| compound | system | method | remark | result |
|---|---|---|---|---|
| otherwise Cl-covered Si(001)-2×1 | reaction GaCl3(g) → GaCl2* + Cl* (dissociative adsorption) at the two atoms of one dimer (bare Si and bare Si), 2.36 nm² cell | RPBE//r²SCAN+rVV10 | not checked against measurements | adsorption energy before reaction (negative if bound) -0.08 eV; reaction energy (from the separated reactants to the product) -1.25 eV |
| silanol-terminated SiO2(101) in the α-cristobalite structure, α_OH = 4.9 OH/nm² (single silanols only) | reaction O-HfI3* + H2S → O-HfI2(SH)* + HI (co-reactant's ligand exchange; following O-H* + HfI4 → O-HfI3* + HI; the grafted Hf is bonded to one O and one OH of the surface), surface cell area 1.63 nm² | rev-vdW-DF2//r²SCAN+rVV10 | not checked against measurements | adsorption energy before reaction (negative if bound) -0.52 eV; reaction energy (from the separated reactants to the separated products) 0.48 eV; reaction energy (from the separated reactants to the separated products, at the best site found) 0.40 eV; reaction energy (from the separated reactants to the adsorbed products, before desorption) 0.18 eV; desorption energy of the gaseous product 0.30 eV |